Crystal, Space group, System, observed, Functional, Remark, Result
Hg7S5SeTe, R3m, -, -, GGA-PBEsol, -, volumetric mass density 9.743 g/cc; average distance from each atom to its closest neighbor 2.747 Å; cell length a 3.916 Å; c 68.20 Å; avg. 1NN shell distance (Hg site) 2.765 Å
TiTaCu2, P2/m, -, -, GGA-PBEsol, without LO-TO splitting, top zone-centre optical mode 229 cm^-1
W3Sn, Pm-3n, -, -, GGA-PBEsol, -, lowest zone-center optical phonon frequency (negative if imaginary) 81.20 cm^-1
Mg3GeS4, I-42m, at the lattice parameters of Mg3GeSe4, -, HSE, -, calculated band gap E_g 2.4 eV
La2RuPd, P4/mmm, -, -, DFT-LDA, doubtful, mean carrier speed at the Fermi energy 3.946 10⁵ m/s
MnRuZn4, P4/mmm, -, -, r²SCAN, doubtful: it relaxed to a cell whose proportions differ from the given one's by over 8%, B_0 110 GPa
ScPdZnSn, F-43m, -, -, MS-PBEl, -, ΔH_f -0.6 eV atom⁻¹
Cs2NaYCl6, Fm-3m, -, "a = 10.732 Å (elpasolite (cubic K2NaAlF6 type), powder X-ray diffraction)", HSE, -, cell length a 10.83 Å; volumetric mass density 3.085 g/cc; average distance from each atom to its closest neighbor 2.884 Å
Sn2F3Cl, Cmcm, -, -, PET-MAD-S 1.6 (machine-learned potential), -, ΔH_f -2.1 eV atom⁻¹
CaPd2Sn, R-3m, +1.5% uniaxial strain parallel to [1-100], -, GGA-PBEsol, without LO-TO splitting, top zone-centre optical mode 230 cm^-1
IrSn2, I4/mcm, -, -, r²SCAN, -, ΔH_f -0.2 eV atom⁻¹
NbNiSn, P63/mmc, -, -, HSE, -, density of electronic states g(E) within roughly 0.2 eV on either side of the Fermi level 0.381 states/eV per atom
Co2Ni4AlGe5, I4/mmm, -, -, r²SCAN, -, magnetic moment 0.2 μ_B/atom
MnPt5, P4/mmm, -, -, r²SCAN, not the ground state, cell volume per atom 15 Å³ per atom
LiK2AgO2, I4/mmm, -, -, PET-OMat-S (machine-learned potential), -, lowest zone-center optical phonon frequency (negative if imaginary) 61.36 cm^-1
Pd5GaSe, P4/mmm, -, -, vdW-DF3-opt1, doubtful: it includes the strain energy of another functional's geometry, ΔH_f -0.4 eV atom⁻¹
Ca2CN2Cl2, C2/m, -, -, GLLB-SC, doubtful, average electron effective mass 1.44 m₀
MgPd2, Fd-3m, -, -, DFT-LDA, doubtful, density of electronic states g(E) within roughly 0.2 eV on either side of the Fermi level 0.586 states/eV per atom
ordered Sc0.5Al0.5N, P4/mmm, external pressure of 1.5 GPa, -, HSE, -, volume strain ε_V -0.626 %
YZrO2, P4/mmm, -, -, r2SCAN+D3(BJ), -, "density of electronic states g(E) within roughly 0.2 eV on either side of the Fermi level 0.420 states/eV per atom; mean carrier speed at the Fermi energy 6.390 10⁵ m/s; polarization-averaged intraband plasma energy 7.169 eV; basal-plane Drude plasma energy ħω_p 7.587 eV; ħω_p,c 6.250 eV; ρ_0λ averaged over transport directions 7.947 10⁻¹⁶ Ω m²"
Y2PtCu, Amm2, -, -, GGA-PBEsol, -, polycrystalline transverse sound velocity 1.887 km/s; elastic Debye temperature θ_D 228.4 K
TiPt6Pd, P4/mmm, at 15 GPa, -, r2SCAN+SOC, -, cell volume per atom 14 Å³ per atom
LaRhAs, I41md, "under biaxial strain of -2.25% in the (001) plane, other dimensions fixed", -, r²SCAN, without LO-TO splitting, top zone-centre optical mode 262 cm^-1
Fe2Si, P-3m1, biaxially strained by +1% in the (0001) plane, -, r²SCAN, doubtful, cell volume per atom 11 Å³ per atom
Be4TeO3, Amm2, -, -, GGA-PBEsol, -, ΔH_f -1.6 eV atom⁻¹
SrPtSi3, I4mm, -, -, GGA-PBEsol, -, B_0 109 GPa
ordered LaGe0.5Si0.5, Amm2, -, -, BEEF-vdW, -, ΔH_f -0.8 eV atom⁻¹
NaAlPH, P63mc, -, -, r²SCAN, -, cell volume per atom 17 Å³ per atom
Mo6IrAl, Pm-3, -, -, PET-MAD-S 1.6 (machine-learned potential), -, G_VRH 116.4 GPa; E_Hill 292.2 GPa; C11 395.8 GPa; C12 100.2 GPa; C44 99.22 GPa; Poisson's ratio (Hill) 0.255
ordered PtAl0.5Ga0.5, P4/mmm, -, -, DFT-LDA, doubtful: it includes the strain energy of another functional's geometry, mixing energy relative to PtAl and PtGa in the Pm-3m structure 10.74 meV per atom
CaSnTi2O6, Amm2, -, -, HSE, -, calculated band gap E_g 2.8 eV
KGeO6I, P312, -, -, PBEsol+D3(BJ), -, cell volume per atom 14 Å³ per atom